Computed values

Hf4AuZn3 in Pmm2, Zr substituting for Hf (next to 2 Au, 6 Hf and 5 Zn), 1 in 16
functional: r²SCAN
lattice parameter a: 3.304 Å
unit-cell edge length b: 4.159 Å
c-axis length: 10.79 Å
average bond length at the dopant site (13 nearest neighbors): 3.081 Å
relative variation of the volume per atom: 0.235 %

ZrS in P4/nmm, no. 129, La_Zr defect, 1-in-16 replacement
functional: MACE-MPA-0 (machine-learned potential)
substitutional energy: -0.3 eV

CaAu7 in Fm-3m, no. 225, neutral V_Au defect (next to 10 Au and 2 Ca), supercell size: 32 atoms, chemical potential limit: Au-rich
functional: r2SCAN+SOC
E_form: 0.3 eV

GeSi5 in P2/c, no. 13, neutral V_Si defect (site 2 of 3), cell size N_atoms = 48
functional: r²SCAN
mean radial displacement of the defect's first coordination shell (positive outward): -0.292 Å
largest host-atom relaxation distance: 0.424 Å

Lu2TiO5 in C2/c, no. 15, neutral V_Lu defect, cell size N_atoms = 32
functional: r²SCAN
mean radial displacement of the defect's first coordination shell (positive outward): 0.238 Å
largest host-atom relaxation distance: 0.751 Å

Pb7SnS8 in P4/mmm, P substituting for S (site 3 of 4), 1 in 16
functional: HSE06
remark: doubtful
substitutional energy: 2.0 eV

WTi2O6 in P-31m, no. 162, (10-10) surface, 8.6 Å thick
functional: r²SCAN
vacuum work function: 3.2 eV

ScSbSeTe2, sheet
functional: r²SCAN
conduction band minimum below the vacuum level: 4.2 eV

RhCo8 in I4/mmm, neutral Rh-on-Co antisite (next to 11 Co and 1 Rh), 27-atom cell
functional: GAM
D(E) averaged from about 0.4 eV below to about 0.4 eV above EF: 1.046 states/eV per atom
near-EF spin polarization: -74.31 %
highest spin moment of any atom: 1.847 μ_B

Pt5Pd3 in P4/mmm
functional: HSE06
D(E) averaged from about 0.2 eV below to about 0.2 eV above EF: 1.264 states/eV per atom

LiBa2ReN4 in P21/m, W substituting for Re, 1 in 4
functional: HSE06
theoretical width of the largest electronic gap close to EF: 1.518 eV
theoretical HOMO-LUMO gap: 1.235 eV
M_tot per cell: 1 μ_B
highest spin moment of any atom: 0.550 μ_B

K2GeF6 in Fm-3m, no. 225, (110) surface, 8.7 Å thick
functional: r²SCAN
γ_surf: 0.2 J/m²

Ta2Ru3Co3 in Pmm2, no. 25, Fe_Co defect (site 1 of 2), 1-in-12 replacement
functional: r2SCAN+rVV10
near-EF spin polarization: -37.21 %
highest spin moment of any atom: 2.526 μ_B

CsCNSe in Pnma, no. 62, (100) surface, 12.1 Å thick
functional: BLYP
VBM depth below vacuum: 5.1 eV

Sr2GeO4 in Fddd, (010) surface, 13.0 Å film
functional: MACE-MPA-0 (machine-learned potential)
γ_surf: 1.0 J/m²

Ti3Fe2Pd in P4/mmm, no. 123, (110) surface, 8.1 Å thick
functional: r²SCAN
D(E) averaged from about 0.2 eV below to about 0.2 eV above EF: 0.751 states/eV per atom